Ba5Bi2O2 in P4/mmm, no. 123, neutral vacant Ba site (13-fold site), 36-atom cell, from the pure elements by r²SCAN+rVV10 (remark: doubtful: it includes the strain energy of another functional's geometry) => formation energy E_f 3.8 eV
La8P3NS3 in R-3m, no. 166 by HSE06 => average DOS within approximately ±0.4 eV of the Fermi level 0.522 states/eV per atom
LiSn3BiTe5 in R3m, no. 160 by LAK (remark: doubtful: it includes the strain energy of another functional's geometry) => formation energy -0.3 eV per atom
LiSn2Cl5 in P1 by PBEsol => volume per atom 26 Å³/atom
ZrSnS3Se in Pmn2_1, no. 31, two-dimensional crystal, 2 layers by rVV10 => cleavage energy 0.4 J m-2
Ag6Zn6Sn in C2/m, neutral B interstitial, 26-atom cell, from the pure elements by r2SCAN => formation energy E_f 2.0 eV
Ca2ScPd4Ge3 in P-4m2, no. 115, Sb substitutional on Ge (8-fold site), 6.67% Sb by r2SCAN (remark: doubtful: the k-mesh, or the interpolation on it, may be too coarse) => a-axis lattice constant 4.220 angstrom, lattice constant c 10.93 angstrom
Zr3GeO8 in I-42m, Mn substituting for Ge, 1 in 4 by r²SCAN+rVV10 => net spin magnetic moment per cell 3 Bohr magnetons, largest local spin magnetic moment μ_spin 2.519 Bohr magnetons
MgHgTe2 in I-42d, (110) surface, 13.7 Å film by LDA => ionisation energy 5.5 eV
Li2SiO3 (lithium metasilicate) in Cmc2_1, no. 36, neutral vacant O site (4-fold site), 36-atom cell by LDA => calculated largest eigenvalue gap in the neighborhood of the Fermi level 3.986 eV, calculated energy gap between occupied and unoccupied states 3.986 eV
VRh5 (010) surface in Cmmm, no. 65, 16.9 Å film by HSE06 => calculated band gap 0.0 eV
TaSeTe in P3m1, sheet, 4 layers by r²SCAN+D3(BJ) => average nearest-neighbour interatomic distance 2.659 angstrom, separation of the outermost nuclei along the surface normal 23.32 angstrom, average interlayer distance d 6.629 angstrom
La3GaO in C2/m, no. 12, neutral vacant O site, 30-atom cell, from the pure elements by PBEsol => formation energy E_f 5.9 eV
Mg2Mn2TeSe3 in Fmm2, no. 42 by WC (remark: not the ground state; doubtful: it includes the strain energy of another functional's geometry) => ΔH_mix relative to MgMnTe2 (P-4m2) and MgMnSe2 (P-4m2) 8.894 meV per atom
La2TiIr4Ge3 in P-4m2, no. 115, neutral vacant Ir site (site 2 of 3), 30-atom cell, from the pure elements by MACE-MPA-0 (machine-learned potential) => formation energy E_f 1.6 eV
BeCdZnTe3 in P3m1, no. 156, neutral Te antisite on the Zn site, 24-atom cell by PBEsol => calculated largest eigenvalue gap in the neighborhood of the Fermi level 0.496 eV, calculated energy gap between occupied and unoccupied states 0.496 eV
ordered GaP0.75As0.25 in Pm, no. 6, Al substitutional on Ga (site 1 of 4), 1 in 16 by HSE06 (remark: doubtful: it includes the strain energy of another functional's geometry) => ΔE_sub -0.2 eV
Sc4PtAu2Zn in R-3m by PBEsol (remark: without LO-TO splitting) => highest Γ-point phonon frequency 238 cm-1
TiMnIrZn in F-43m, no. 216 by PBEsol => θD from elastic constants 360.2 K
CoTe (cobalt(II) telluride) in P4/nmm, no. 129, two-dimensional crystal, 1 layer by r2SCAN => work function φ 4.2 eV
ordered In0.125Ga0.875Sb in Fmm2, no. 42 by PET-OMat-S (machine-learned potential) => formation energy -0.1 eV per atom
NiO2 (nickel dioxide), F substitutional on O in a sheet, 1 in 24 by r2SCAN => a-axis lattice constant 2.782 angstrom, separation of the outermost nuclei along the surface normal 2.059 angstrom, average distance from the dopant site to its 3 nearest neighbors 1.975 angstrom, relative change in area per atom 0.630 %
Na4FeO3 in Cc, neutral H interstitial, 48-atom cell by evGW0@r²SCAN => calculated energy gap between occupied and unoccupied states 1.267 eV
PtPd3Se8 in C2/m, neutral Se interstitial, 36-atom cell, from the pure elements by rVV10 (remark: doubtful: the cell, or its vacuum, may be too small for this result) => formation energy E_f 1.7 eV
Y6AsSe5 in C2/m, neutral Se vacancy (site 2 of 3), 36-atom cell, from the pure elements by MACE-MPA-0 (machine-learned potential) => formation energy E_f 3.9 eV
CdS (cadmium sulfide) in R3m, no. 160, (11-20) slab, 10.3 Å film by HSE12s => calculated band gap 2.7 eV [experiment: bulk CdS (phase not stated): band gap 2.4 eV (bulk macrocrystals)]
CaCu4In8 in C2/m, no. 12, neutral Ca antisite on the In site (10-fold site), 26-atom cell, from the pure elements by r2SCAN => formation energy E_f -0.5 eV
Ta4SnC2As in P-6m2 by PET-MAD-S 1.6 (machine-learned potential) => softest optical mode frequency at q = 0 (negative if unstable) 60.56 cm-1
SrRuFeO6 in P312, no. 149 by PBEsol (remark: doubtful) => bulk modulus K 107 GPa
ordered Mg0.5Zn0.5Sc in P4/mmm, no. 123, neutral vacant Mg site, 32-atom cell, from the pure elements by LDA (remark: doubtful: it includes the strain energy of another functional's geometry) => formation energy E_f 1.8 eV
Pd2Au3In2, (100)-cut slab, about 9 Å thick (on the ordered crystal's own axes) by PBEsol => work function φ 4.7 eV
Hf2ZrSeTe5 in P3m1, no. 156, Nb substitutional on Hf (next to 6 Te), 1 in 8 by r²SCAN+rVV10 (remark: doubtful: it includes the strain energy of another functional's geometry) => ΔE_sub 1.6 eV